Computed values

LiNb2O4N in Cmcm by r²SCAN → ΔEf -2.45 eV/atom